{"compound": "gaseous ZrCpH", "system": "name: (cyclopentadienyl)hydridozirconium", "method": "ωB97M-V//ωB97X-D3(BJ)", "remark": "a ground state's spin is unsure", "Zr 4d character of the excess-electron orbital in the relaxed anion [%]": 85, "C 2p character of the excess-electron orbital in the relaxed anion [%]": 13, "root-mean-square orbital radius r_rms of the excess electron (relaxed anion) [angstrom]": 1.8}
{"compound": "wurtzite AlN with Mg on 25% of the cation sites and Ge on 25% of the cation sites", "system": "stress-free, one quasi-random Al24Mg12Ge12N48 cell", "method": "r²SCAN+rVV10", "calculated density [g/cm3]": 3.887, "effective polar phonon frequency perpendicular to c [cm-1]": 605, "effective polar phonon frequency along the c axis [cm-1]": 569}
{"compound": "an O vacancy with added 2 F near the interface of HfO2/SiO2 on Si0.75Ge0.25(001) strained to Si", "system": "0.1 Å into the amorphous SiO2 from interface 1, the upper (001) face of Si0.75Ge0.25 against SiO2", "method": "HISS", "remark": "one site in one model; one charge is only metastable; the same calculation in HSE06 missed its lab check", "+2/0 CTL relative to the Si0.75Ge0.25 VBM [eV]": -0.76, "+1/0 CTL relative to the Si0.75Ge0.25 VBM [eV]": -1.74}
{"compound": "α-cristobalite SiO2(101) with 4.9 Q³ silanols/nm²", "system": "surface Si atom (bonded to 4 O, and to N of the adsorbate; 1.2 Å below the adsorbate-free surface's top heavy atom) beside the adsorbed product of the step O-Hf(NEtMe)3* + N2H4 → O-Hf(NEtMe)2(NHNH2)* + HNEtMe (earlier: Hf(NEtMe)4 binds at O-H and loses NEtMe as HNEtMe), coverage 0.61 per nm²", "method": "PBEsol ΔSCF on r²SCAN+rVV10 geometries", "remark": "its lab check passed, but had no case like this; the product may have lower forms", "Si 2p3/2 binding energy (referenced to the vacuum level of the adsorbate-free surface, calibrated to one measured line) [eV]": 108.40, "XPS chemical shift of Si 2p3/2 from the substrate component [eV]": 0.00}
{"compound": "N on O's site in amorphous In-Ga-Zn oxide (In:Ga:Zn = 2:1:2)", "system": "at an O site originally bonded to Zn at 1.96 Å, In at 2.10 Å, In at 2.18 Å, In at 2.33 Å", "method": "DFT-HSE06", "remark": "a learned potential made the glass; not checked against measurements, and a related check on crystals missed; a single hole may be bound too weakly; one site in one model; may include the glass's own relaxation; includes a lasting rearrangement of the glass", "(0/+1) thermodynamic transition level below the conduction band edge [eV]": 0.09, "(0/+1) thermodynamic transition level above the valence band edge [eV]": 2.31}
{"compound": "substitutional defect Cl_O in an unsupported SnO sheet one monolayer thick", "method": "DFT-HSE06", "remark": "the defect holds the carrier little better than the perfect sheet does; the same atoms are lower as another defect; an unsure charge correction; such values missed their lab check", "(-2/-1) thermodynamic transition level above the valence band edge [eV]": 3.78, "(-2/-1) thermodynamic transition level below the conduction band edge [eV]": 0.21, "(-1/-2) charge transition level relative to the vacuum level [eV]": -2.32}
{"compound": "amorphous indium gallium zinc oxide with an atomic ratio of In:Ga:Zn = 1:3:2", "system": "Ga atom (bonded to 5 O at 1.87 to 2.00 Å) (the lower in coupling of 2 such), defect-free, quenched sample 7", "method": "HSE06 on r²SCAN geometries", "remark": "such values missed their lab check; a learned potential made the glass", "⁷¹Ga quadrupole coupling constant (C_Q) [MHz]": -21.2}
{"compound": "amorphous indium gallium zinc oxide with an atomic ratio of In:Ga:Zn = 1:4:1", "system": "nearest metal to an H on metal at an O vacancy holding two H (charge 0)", "method": "r²SCAN ΔSCF", "remark": "not checked against measurements; a learned potential made the glass", "Ga 2p ⟨ΔEb⟩ over 4 Ga sites (zero at the mean Ga binding energy of the film without defects) [eV]": -0.19, "minimum Ga 2p core-level binding-energy shift over 4 Ga sites (relative to the Ga mean in the defect-free film) [eV]": -0.53, "Ga 2p chemical shift with respect to the average Ga 2p binding energy in the defect-free film, highest of 4 sites where that atom is gallium [eV]": -0.01, "1-sigma scatter of the Ga 2p core-electron binding energy shift (ΔCEBE) across 4 sites where the atom concerned is gallium [eV]": 0.23}
{"compound": "hydrogenated amorphous silicon carbide (a-SiC:H, 42 at.% H, Si40C44H60 cell)", "system": "reaction Si-Si + H2 → Si-H + H-Si of one molecule with one Si-Si bond, at one 2.4 Å bond picked for a low transition state, with the attacked Si bonded to 3 C and 1 Si, and the leaving Si to 3 C and 1 Si at angles of 96°, 101° and 118° to the bond", "method": "r²SCAN on r²SCAN+rVV10 geometries", "remark": "not checked against measurements; the glass is a bond-switching model", "energy of the molecular precursor state relative to the gas-phase molecule plus the empty glass [eV]": -0.01}
{"compound": "IGZO (InGaZnO4)", "space_group": "No. 10", "system": "Zn–Zn defect pair (ZnGa–ZnGa), with its cations ordered, in its lowest form at each charge", "method": "DFT-HSE06", "remark": "its two charges lie on unlike sites or axes; not checked against measurements", "(-1/0) thermodynamic transition level above the valence band edge [eV]": 0.76, "∂(ε(0/-1) − E_VBM)/∂P [meV/GPa]": -12, "d[EC − ε(0/-1)]/dP [meV/GPa]": 35}
{"compound": "dissociation of adsorbed C2H6 into 2 adsorbed CH3 on Ir(211)", "method": "rev-vdW-DF2", "dTS(C–C) of the breaking bond [angstrom]": 1.95, "magnitude of the imaginary frequency at the transition state in the rigid-slab approximation [cm-1]": 667, "q_Bader(ads) at the TS [e]": 0.06, "ZPE correction to the forward barrier [eV]": -0.09}
{"compound": "wurtzite aluminum nitride", "system": "Ag-for-Al substitution (AgAl), in its lowest form at each charge", "method": "DFT-HSE06", "remark": "not checked against measurements", "formation enthalpy change ΔHf of the defect (q = -1, EF = E_VBM) at -1.5% hydrostatic volumetric strain [meV]": 192, "formation enthalpy change ΔHf of the defect (q = -1, EF = E_VBM) at +1.5% hydrostatic volumetric strain [meV]": -188, "ΔE_form (-2% biaxial strain, (001) plane, q = -1, EF at VBM) [meV]": 638, "ΔE_form (+2% biaxial strain, (001) plane, q = -1, EF at VBM) [meV]": -673, "ΔE_form (-1% strain, uniaxial stress ∥ [100], q = -1, EF at VBM, most stable orientation) [meV]": 117, "ΔE_form (+1% strain, uniaxial stress ∥ [100], q = -1, EF at VBM, most stable orientation) [meV]": -124}
{"compound": "a single Cu adatom at an A step (with a square microfacet), with Si in every second site of its edge, of Cu(111)", "method": "DFT-PBEsol", "remark": "the same calculation in r2SCAN+rVV10 missed its lab check on barriers; the added element's arrangement is assumed", "upper-terrace diffusion barrier (hopping) [eV]": 0.092, "migration barrier along the step bottom, by hopping [eV]": 0.445, "activation energy for hopping down over the step edge, starting at the upper edge [eV]": 0.292, "saddle-point energy for hopping down the step relative to the terrace-diffusion saddle point [eV]": 0.247, "push-out barrier for step descent, from the upper edge [eV]": 0.221, "ES barrier for descent by exchange, E_saddle(step) − E_saddle(terrace) [eV]": 0.176}
{"compound": "N2H4 on non-crystalline Al2O3 with 7.2 F per nm²", "system": "coverage 0.90 per nm², intact", "method": "r²SCAN+rVV10", "remark": "one small patch, and a learned potential made the glass; the surface is metastable, as it has a lower form", "E_def,surf [eV]": 0.44, "adsorbate deformation energy [eV]": 0.01, "interaction energy of the deformed adsorbate and surface [eV]": -2.34, "adsorption energy contribution from nonlocal vdW correlation [eV]": -0.16, "change in zero-point energy upon adsorption [eV]": 0.11, "highest normal-mode wavenumber of the adsorbate in the harmonic approximation [cm-1]": 3536}
{"compound": "Sb in place of one Si atom 2.7 Å below the Si-terminated IrSi(011) surface", "system": "axes b < a < c", "method": "rev-vdW-DF2", "remark": "this method missed its lab check on pure metals", "formation energy of substitutional Sb at the Si site relative to SbH3(g) − 3/2 H2(g) and Si(s) [eV]": 0.04}
{"compound": "gas-phase dissociative ionization e⁻ + Fe(acac)2 → Fe(acac)⁺ + acac + 2 e⁻", "system": "acac: acetylacetonato", "method": "PBE0-D3(BJ)//ωB97X-D3(BJ)", "remark": "not checked against measurements", "0 K thermochemical limit for the reaction [eV]": 10.97}